Simulation summary

crystal & space group & system & functional & remark & result \\
\hline
HfN & Fm$\bar{3}$m & He bound to the Hf vacancy, He next to 6 N & PBEsol on rescaled r2SCAN geometries & not checked against measurements & interstitial He–vacancy binding energy without zero-point correction (positive = attractive) 3.60 eV; He–vacancy binding energy (relative to interstitial He, positive for attraction, with r2SCAN ZPE correction) 3.65 eV \\
Ta & Im$\bar{3}$m & He–vacancy complex, He next to 14 Ta & DFT (r2SCAN) & not checked against measurements & interstitial He–vacancy binding energy without zero-point correction (positive = attractive) 1.50 eV; E$_{bind}$(He_i–vacancy) incl. ZPE (attraction positive) 1.54 eV \\